r2SCAN predicts that a (001)-oriented AlGeMn4Rh2 surface (I4mm, No. 107) has a surface energy γ of 1.32 J/m².
r²SCAN+rVV10 predicts that a (01-15)-oriented HfSe3Sn surface (R-3, No. 148) has a surface energy γ of 0.38 J/m².
r²SCAN+U+rVV10 predicts that YBiCoO6 (Pna21) has a magnetic moment of 0.00 Bohr magnetons per atom.
r2SCAN predicts that Co2FeSb3Ti2 (P3m1, No. 156) has a density ρ of 7.38 g cm⁻³, an energy above the lowest-energy combination of other phases of 151 meV atom⁻¹ and an atomization energy per atom of 4.23 eV per atom.
r²SCAN+rVV10 gives Te5Zr2 (Pmma, No. 51) a volume of 33.2 Å³/atom.
r²SCAN+U predicts that CoO (P42/mmc) has a shear modulus of 17 GPa and an elastic modulus (E) of 49 GPa. As measured, CoO (Fm-3m) has a shear modulus of 70 GPa. As measured, CoO (cubic, Fm-3m) has a Young's modulus of 186 GPa (293 K, polycrystal average from single-crystal data).
r²SCAN+U gives CaCuF4 (I4/mcm) a calculated band gap of 3.78 eV.
r2SCAN gives Ag2FO (Pmma, No. 51) a density ρ of 7.08 g cm⁻³, an energy above the lowest-energy combination of other phases of 44 meV atom⁻¹, an atomization energy per atom of 2.98 eV per atom and a DOS at EF of 0.27 per eV per atom.